Calculated properties

one Cu atom on a freestanding ML h-BN membrane with a tetra-vacancy (N site and its three nearest-neighbour sites empty) (where the atom settles on the sheet) was studied in r²SCAN+rVV10 (remark: this method missed its lab check), where its distance from the sheet's mid-plane equals 0.10 Å.
Within ωB97X-D3(BJ), gaseous CrI (name: chromium monoiodide) is found to have a Cr-I distance of 2.539 Å.
an extra Ca atom in hydrogenated amorphous silicon nitride (SiN:H) with 20% H (Fermi level at mid-gap) was studied in DFT (r2SCAN) (remark: not checked against measurements; the glass is a bond-switching model; no lower charge was tried; the guest binds to a flaw of the glass in some cells), where its most stable charge state equals 0.00 e.
gas-phase elimination of an atomic fluorine anion from TaF5(AsH3)⁻ to leave TaF4(AsH3) was studied in ωB97M-V//ωB97X-D3(BJ) (remark: not checked against measurements), where its dissociation energy at 0 K equals 3.70 eV.
The Si-H pair (Si(N)–H(i)) in beta-Si3N4 (charge -1, spin 1/2, on the N site with 3 Si at a mean 1.74 Å, about C1 symmetry, nucleus: Si with 4 N at 1.71 to 1.74 Å, 4.75 Å from the atom with the most spin) was studied in PBEsol on HSE06 geometries (remark: this charge is never the stable one), where its net spin on the atom (in its Voronoi cell) equals 0.010 electrons.
wurtzite GaN doped with Be on 12.5% of cation sites and charge-compensated by vacancies on 4.17% of the N sites (cell and ions relaxed to zero stress, single Ga42Be6N46 SQS cell) was studied in DFT (LDA) (remark: not checked against measurements), where its longitudinal sound speed along c at open circuit equals 8.08 km/s.
the gas-phase dissociative ionization e⁻ + GeCl2(py) → GeCl(py) + Cl⁺ + 2 e⁻ (py: pyridine) was studied in r²SCAN-D4//ωB97X-D3(BJ) (remark: not checked against measurements), where its thermochemical threshold energy at 0 K equals 16.93 eV.
The P interstitial in C40 MoSi2 was studied in DFT (r2SCAN), where its distance from the P atom to its nearest neighbour, Si (charge -1) equals 2.10 Å.
Within PBEsol ΔSCF on HSE06 geometries, an O atom (bonded to 1 H at 1.02 Å and 2 Al at 1.75 to 1.81 Å; bonded to the added H; 3.6 Å into the amorphous Al2O3 from the interface) at interstitial H (charge +1; 4.1 Å into the amorphous Al2O3 from the interface) in a stack of amorphous Al2O3 on amorphous In3GaZn2O8 (remark: atoms' shifts narrowly missed their lab check; one small model of the interface; includes a wider rearrangement of the stack; includes this model's interface dipole) is found to have a core-level O 1s binding-energy shift (relative to the mean line inside the amorphous In3GaZn2O8 without the defect) of 2.15 eV, an initial-state part of the O 1s shift (relative to the mean line inside the amorphous In3GaZn2O8 without the defect) of 0.37 eV and a final-state (screening) part of the O 1s shift (relative to the mean line inside the amorphous In3GaZn2O8 without the defect) of 1.78 eV.
the gas-phase reaction BiMe3 + HF → BiMe2F + CH4 was studied in ωB97M-V//PBE0-D3(BJ) (remark: not checked against measurements; the barrier from the reactants' complex may be much higher), where its activation enthalpy at 298 K (one step, from separated reactants) equals 95.3 kJ/mol, its Gibbs energy of activation at 298 K and 1 bar (one step, from separated reactants) equals 135 kJ/mol, its Gibbs energy of activation at 500 K and 1 bar (one step, from separated reactants) equals 162 kJ/mol and its Gibbs energy of activation at 700 K and 1 bar (one step, from separated reactants) equals 188 kJ/mol.
gaseous TaFCl⁻ (triplet, anion of: chlorofluorotantalum) was studied in ωB97X-D3(BJ) (remark: a ground state's spin is unsure), where its Hirshfeld charge on the Ta atom equals -0.34 e, its Hirshfeld charge on the F atom equals -0.31 e, its Hirshfeld charge on the Cl atom equals -0.36 e, its Hirshfeld spin population on the Ta atom equals 1.99, its Hirshfeld spin population on the F atom equals 0.00 and its Hirshfeld spin population on the Cl atom equals 0.01.
Substitutional Na on the Ga site in monoclinic Ga2O3 (charge -1, spin 1/2, on the Ga site with 6 O at a mean 2.00 Å, about C1 symmetry, nucleus: O with 3 Ga at 1.84 to 1.97 Å, 2.8 Å from the atom with the most spin) was studied in hybrid DFT (HSE06), where its isotropic ¹⁷O hyperfine coupling a equals -13.8 MHz, its axial ¹⁷O hyperfine coupling b (A∥ = a + 2b) equals -9.93 MHz, its quadrupole coupling eQVzz/h of ¹⁷O equals 4.24 MHz, its field-gradient asymmetry η equals 0.48, its net spin on the atom (in its Voronoi cell) equals 0.055 electrons and its net s spin on the atom (in its PAW sphere) equals 0.002 electrons.
Within transition-state theory on rev-vdW-DF2//r²SCAN+rVV10, the reaction [C5H14NSi]* + Ti(NMe2)4 → NMe2* + [C5H14NSi]Ti(NMe2)3* (Ti(NMe2)4 = tetrakis(dimethylamido)titanium) at a full inhibitor layer of (dimethylamino)trimethylsilane (bound by SiMe3(NMe2) → SiC5H14N* + ½ H2; 1.9 per nm²) on bare Ru(0001) (1.57 nm² cell, gas at 10 Pa) (remark: not checked against measurements; from a constrained structure, not a true saddle; with estimated vibrations) is found to have a log10 of the rate constant of the reaction from the adsorbed state in s⁻¹ (250 °C) of -14.3.
Within RPBE//rev-vdW-DF2, MoO2Cl2(ads) → MoO2Cl(ads) + Cl(ads) on Mo(110) at a CH3 precoverage of 3.6 nm⁻² (cell cross-section 1.12 nm^2) is found to have an activation barrier from the adsorbed reactant of 0.44 eV, an energy of the transition state relative to the gas-phase reactant of -2.01 eV and an energy of the transition state less that on the clean surface, both relative to the gas of 0.39 eV.
rock salt AlN with B on 4.17% of the cation sites (stress-free, one quasi-random Al46B2N48 cell) was studied in r²SCAN+rVV10 (remark: this method missed its lab check), where its energy relative to the wurtzite phase equals 350.3 meV per formula unit.
Within DFT (r2SCAN), F at the Σ5 (310)/[001] symmetric tilt GB in body-centred cubic W (0.79 nm² per solute atom) (remark: not checked against measurements) is found to have a free-surface segregation energy from a substitutional site in bulk W (negative if bound) (solute at its most stable site on either fracture surface) of -7.17 eV.
The etch step (*O)3Si(NH2) + HF(g) + NH3(g) → (*O)2SiF(NH2) + *OH + NH3(g) (HF breaking the Si-O back bond, with NH3 as the proton's relay) on α-cristobalite SiO2(101) with 4.9 NH2 per nm² (supercell cross-section 1.63 nm²) was studied in HSE06-D3(BJ)//r²SCAN+rVV10 with a ωB97M-V cluster correction (remark: not checked against measurements; a better way to the gas may need less; the surface is metastable, as it has a lower form), where its desorption energy of the gaseous product equals 0.35 eV.
Within r²SCAN+rVV10 on rev-vdW-DF2 geometries, an ordered monolayer of the thiol C12H23F3S (R-SH → RS* + H*, R = 12,12,12-trifluorododecyl, H* on a surface anion) on clean monoclinic HfO2(-111) (remark: this kind of calculation missed its lab check; at one density or more, protons moved, so the layer isn't quite the equation's product) is found to have a packing density with the lowest energy per molecule (out of 2.29 and 4.58) of 2.29 molecules/nm².
Within RPBE, anti-NiAs-type RhB (remark: not checked against measurements) is found to have a Fermi surface area summed over both spins of 16.5 Å⁻², a mean Fermi velocity of 8.04 ×10⁵ m/s and a density of states at the Fermi level of 0.139 states/(eV atom).
The reaction SiH3(nBu) → SiH2(nBu)* + H* (SiH3(nBu) = butylsilane) on a-Al2O3 (7.2 OH/nm²) (lateral cell area 1.11 nm², under 10 Pa of gas) was studied in transition-state theory on rev-vdW-DF2//r²SCAN+rVV10 (remark: this method missed its lab check on sticking probabilities; includes a surface proton's move; one patch of a glass that a learned potential made; the slab has a lower form; with estimated vibrations), where its log10 of the rate constant of the reaction from the adsorbed state in s⁻¹ (250 °C) equals 2.1.
the reaction SiOCH3* → CH3O* + Si* on Si-terminated HfSi(210) (axes b < c < a) was studied in RPBE//rev-vdW-DF2 (remark: not checked against measurements), where its reaction energy (each species adsorbed separately) equals -0.46 eV.
Within HSE06 on r²SCAN geometries, an O atom (bonded to 2 Ga and 1 Zn; 3.23 Å from the defect) at interstitial H (charge -1; as a hydroxyl; nearest metals Zn at 2.4 Å, Ga at 2.4 Å, Zn at 2.6 Å, Ga at 2.9 Å and Zn at 3.2 Å) in a-InGaZnO (In:Ga:Zn = 1:3:6) (remark: such values missed their lab check; a learned potential made the glass; it may ionize in a larger cell; metals trap two of the electrons, and in HSE06 such forms are almost never as stable as charge +1) is found to have a quadrupole coupling C_Q of ¹⁷O of 6.31 MHz.
AlH(N(CH3)2)2/RhAl(110) (Al/Rh-terminated) was studied in r²SCAN+rVV10//rev-vdW-DF2 (remark: the same calculation in rev-vdW-DF2 missed its lab check), where its adsorption energy (negative if bound) equals -3.70 eV and its formation energy (against Al(s), CH4(g), NH3(g) and H2(g)) equals 0.53 eV.
Substitutional Co on the Si site in sinoite (Si2ON2) was studied in DD-RSH-CAM, where its distance from the Co atom to its nearest neighbour, O (charge 0) equals 1.75 Å, its displacement of the Co atom from the lattice site (charge 0) equals 0.22 Å, its distance from the Co atom to its nearest neighbour, O (charge -1) equals 1.78 Å, its displacement of the Co atom from the lattice site (charge -1) equals 0.11 Å, its distance from the Co atom to its nearest neighbour, O (charge -2) equals 1.86 Å and its displacement of the Co atom from the lattice site (charge -2) equals 0.14 Å.